beryllium telluride (110)/indium phosphide (110) interface | r²SCAN+rVV10 with HSE06 band edges | VBO (film relative to the substrate): 0.0344 eV | CBO (film relative to the substrate): 1.04 eV
Ge<sub>2</sub>As<sub>2</sub>Te<sub>5</sub>(0001)/arsenic telluride (001) interface | r²SCAN+rVV10 | work of separation (WoS): 0.329 J/m^2 | minimum atom–atom distance between film and substrate: 3.29 angstrom | interface dipole (ID): -0.122 eV
magnesium aluminate (110)/antimony trisulfide (100) interface | r²SCAN+rVV10 | work of separation (WoS): 0.661 J/m^2 | minimum atom–atom distance between film and substrate: 2.01 angstrom | interface dipole (ID): 0.288 eV
beryllium(0001)/CdZnTe<sub>2</sub>(100) [zincblende (110)] | r²SCAN+rVV10 with HSE06 band edges (remark: this method failed a lab check: a barrier's change between two metals on one substrate) | n-type barrier height: 0.305 eV | p-type barrier height: 1.22 eV
F-43m AlSb(100) on P42/ncm AuI(001) | r²SCAN+rVV10 with HSE06 band edges | VBO (film relative to the substrate): 0.645 eV | CBO (film relative to the substrate): 0.0971 eV
platinum(111)/titanium monoselenide (10-10) interface | r²SCAN+rVV10 | work of separation (WoS): 3.42 J/m^2 | minimum atom–atom distance between film and substrate: 2.40 angstrom | contact potential difference Φ(film) − Φ(substrate): 1.86 eV
B2 TiCo (space group Pm-3m), (110) surface, no spin | DFT (r2SCAN) | surface energy σ: 1.83 J/m^2
silver(111)/strontium carbonate (001) interface, fit 2 | r²SCAN+rVV10 | minimum atom–atom distance between film and substrate: 2.60 angstrom | interface dipole (ID): 1.34 eV
Cu<sub>6</sub>Sn<sub>5</sub>(110)/strontium chloride (111), fit 2 | r²SCAN+rVV10 with HSE06 band edges (remark: this method failed a lab check: a barrier's change between two metals on one substrate) | n-type barrier height: 2.32 eV | p-type barrier height: 4.33 eV
Pnma Ni2Si(001) on Fm-3m Cu(100), fit 4 | r²SCAN+rVV10 | work of separation (WoS): 3.52 J/m^2 | minimum atom–atom distance between film and substrate: 2.35 angstrom | contact potential difference Φ(film) − Φ(substrate): 0.0268 eV
zinc-blende boron nitride (110)/cubic germanium telluride (110) interface | r²SCAN+rVV10 | work of separation (WoS): 0.304 J/m^2 | minimum atom–atom distance between film and substrate: 3.28 angstrom | interface dipole (ID): -0.0154 eV
Fm-3m CaTe(100) on P-3m1 CaMg2Bi2(01-11), fit 4 | r²SCAN+rVV10 with HSE06 band edges | VBO (film relative to the substrate): -0.182 eV | CBO (film relative to the substrate): 1.27 eV
Ho<sub>2</sub>O<sub>2</sub>Se(0001)/bismuth telluride (0001) interface | r²SCAN+rVV10 with HSE06 band edges (remark: 4f levels left out) | VBO (film relative to the substrate): 0.617 eV | CBO (film relative to the substrate): 3.32 eV
Fe(110) on SrMoO4(112) (scheelite structure) | r²SCAN+rVV10 with HSE06 band edges | n-type barrier height: 0.711 eV
tetragonal Mo<sub>2</sub>B | DFT (r2SCAN) | net magnetization: 0.00 μB/atom
nickel germanide (011)/titanium monosilicide (001) interface | r²SCAN+rVV10 | work of separation (WoS): 2.15 J/m^2 | minimum atom–atom distance between film and substrate: 2.31 angstrom | contact potential difference Φ(film) − Φ(substrate): 0.822 eV
Pm-3m YPd3(110) on Fm-3m Cu(110), fit 4 | r²SCAN+rVV10 | work of separation (WoS): 3.23 J/m^2 | minimum atom–atom distance between film and substrate: 2.41 angstrom | contact potential difference Φ(film) − Φ(substrate): -0.0703 eV
F-43m AlSb(110) on F-43m InP(100), fit 2 | r²SCAN+rVV10 | minimum atom–atom distance between film and substrate: 2.29 angstrom
Sr<sub>3</sub>Ti<sub>2</sub>O<sub>7</sub>(001)/indium phosphide (100) interface | r²SCAN+rVV10 | work of separation (WoS): 0.834 J/m^2 | minimum atom–atom distance between film and substrate: 2.14 angstrom | interface dipole (ID): -2.94 eV
barium hexafluorostannate (10-10)/t-ZrO<sub>2</sub>(001) interface | r²SCAN+rVV10 with HSE06 band edges | VBO (film relative to the substrate): -3.21 eV | CBO (film relative to the substrate): -1.15 eV
gallium nitride/In<sub>0.125</sub>Al<sub>0.4375</sub>Ga<sub>0.4375</sub>N heterostructure on a (0001) GaN substrate | HSE06 + SOC | CBO (second layer relative to the first layer): 0.113 eV | calculated band gap of the first layer: 3.22 eV | calculated band gap of the second layer: 3.55 eV
gallium nitride channel with an a-Al<sub>0.5</sub>P<sub>0.5</sub>O<sub>1.45</sub>N<sub>0.36</sub> dielectric | r²SCAN with hybrid band edges (remark: a learned potential made the glass) | VBO (barrier for holes): 0.800 eV
Rb<sub>2</sub>PtC<sub>2</sub>(10-10)/hafnium disulfide (0001) interface | r²SCAN+rVV10 | work of separation (WoS): 0.465 J/m^2 | minimum atom–atom distance between film and substrate: 3.17 angstrom | interface dipole (ID): -3.39 eV
tin(110)/barium hexafluorotitanate (11-20) | r²SCAN+rVV10 with HSE06 band edges (remark: this method failed a lab check: a barrier's change between two metals on one substrate) | n-type barrier height: 0.580 eV | p-type barrier height: 6.06 eV